DFT results

LAK on r2SCAN geometries run on amorphous In-Ga oxide (In:Ga = 2:1), H atom (neighbours In at 1.83 Å (which has 4 O); nearest O at 2.41 and 2.62 Å; H at 1.44 Å) at two interstitial H from a split H2 (charge 0; as one H on metal and a hydroxyl; the metals nearest to either H are In at 1.8 Å, Ga at 2.6 Å, In at 2.7 Å, In at 2.7 Å and In at 2.8 Å) (remark: such values missed their lab check, which had only other elements; a learned potential made the glass) finished: nuclear quadrupole coupling constant C_Q of ²H = 0.042 MHz, asymmetry parameter of the nuclear quadrupole interaction = 0.32